Simulation summary

LiC5H3O4N2·H2O in P1, #1 was studied in r²SCAN+rVV10 (remark: without LO-TO splitting), where its ω_max(Γ) equals 3557 cm-1.
Within HSE06 + spin-orbit coupling, electrons in MgZnSi2P4 in I-4 is found to have a Seebeck coefficient at 300 K and a carrier concentration of 1e+18 cm⁻³ of -358 μV K⁻¹, a Seebeck coefficient at 300 K and a carrier concentration of 1e+19 cm⁻³ of -172 μV K⁻¹ and a Seebeck coefficient at 300 K and a carrier concentration of 1e+20 cm⁻³ of -63 μV K⁻¹.
Ti2CN in P4/mmm, #123 was studied in r²SCAN, where its percentage change in lattice constant a for a volume change of 1% equals 0.33 and its Δc/c (%) per 1% ΔV/V equals 0.34.
Within r²SCAN, Li3B7O12 in P-1, #2 is found to have a Froehlich coupling parameter of the electron polaron of 2.51, a polaron binding energy for electrons of 242 meV, a polaron mass for electrons of 1.2 m0, a Frohlich coupling strength for holes of 7.50 and a mean longitudinal optical phonon energy of 93 meV.
BaMg3TiN4 in Cm, #8 was studied in r²SCAN, where its one-dimensional r.m.s. amplitude of vibration of barium atoms at 0 K equals 0.037 angstrom, its one-dimensional r.m.s. amplitude of vibration of magnesium atoms at 0 K equals 0.050 angstrom, its one-dimensional r.m.s. amplitude of vibration of titanium atoms at 0 K equals 0.037 angstrom and its one-dimensional r.m.s. amplitude of vibration of nitrogen atoms at 0 K equals 0.056 angstrom.
Within r²SCAN, the Ta 4f XPS peak of D022 TaAl3 in I4/mmm, #139 (reference: tantalum, in space group 229) is found to have a core-level binding energy referenced to the Fermi level of 22.45 eV, a core-electron binding energy shift (ΔCEBE) of 0.85 eV, an initial-state contribution to the binding energy shift of 0.69 eV and a final-state contribution to the CLS of 0.15 eV.
IrGa3 in P42/mnm, #136 was studied in r²SCAN + spin-orbit coupling (remark: The undoped crystal's own electrons and holes change the coefficient by 10 μV/K or more up to 10²⁰ per cm³ at 300 K, up to 10²⁰ at 600 K and up to 10²¹ at 900 K, and the second set's often at heavier doping and lower temperature too. Those values, of which some even have their sign reversed, hang on the gap, and on giving electrons and holes the same relaxation time. HSE06 gives these bands no gap), where its undoped Seebeck coefficient α at 300 K (scattering rate ∝ DOS) equals -76 μV K⁻¹, its undoped Seebeck coefficient α at 600 K (scattering rate ∝ DOS) equals -58 μV K⁻¹ and its undoped Seebeck coefficient α at 900 K (scattering rate ∝ DOS) equals -57 μV K⁻¹.
NaHg2O2I in P6222, #180 was studied in r²SCAN + spin-orbit coupling, where its intrinsic electrical conductivity divided by the relaxation time at 900 K equals 0.00031 ×10¹⁸ per Ω m s.
Within r²SCAN+rVV10 and r²SCAN, Mg3Si4O10(OH)2 in P-1 is found to have a centre of the most intense infrared absorption band of 1026 cm-1, an intensity of the strongest infrared line of 2603 km/mol, a total infrared intensity of 13409 km/mol and a maximum polar LO phonon wavenumber of 3823 cm-1.
β-NaVO(PO4) was studied in r²SCAN+U (remark: without LO-TO splitting), where its ω_max(Γ) equals 1134 cm-1.
ZnPt3O6 in Cmmm, #65 (T = 600 K) was studied in r²SCAN, where its third-order force as a percentage of the second-order force for classical thermal displacements equals 17, its % of heat-carrying phonon scattering from 4ph processes equals 17 and its percent of lattice heat conduction due to interband phonon tunneling equals 4.
Sb2AsSe2 in C2/m, #12 was studied in HSE06 + spin-orbit coupling, where its undoped Seebeck coefficient α at 300 K (scattering rate ∝ DOS) equals -137 μV K⁻¹, its undoped Seebeck coefficient α at 600 K (scattering rate ∝ DOS) equals -65 μV K⁻¹ and its undoped Seebeck coefficient α at 900 K (scattering rate ∝ DOS) equals -53 μV K⁻¹.
Within r²SCAN+U and HSE06, LiFe(SeO3)2 in I-42d (remark: signs depend on the cell's orientation) is found to have a piezoelectric strain constant d14 of -7.1 pC/N and a piezoelectric strain constant d36 of 3.9 pC/N.
Within r²SCAN, K2Al2O3F2 in C2/m, #12 is found to have a hull distance of 23 meV atom⁻¹, a cohesive energy of the solid of 5.25 eV/atom and a density ρ of 2.60 g/cm³.
AgInTe2 in P-4m2 was studied in r²SCAN+rVV10, where its average on-site IFC (Ag) equals 54 N/m, its average on-site IFC (In) equals 109 N/m and its average on-site IFC (Te) equals 107 N/m.
Within r²SCAN, BaSO4 in Pnma, #62 (T = 300 K) is found to have a frequency below which phonons contribute 50% of κ_L of 44 cm-1 and a frequency below which phonons contribute 90% of κ_L of 164 cm-1.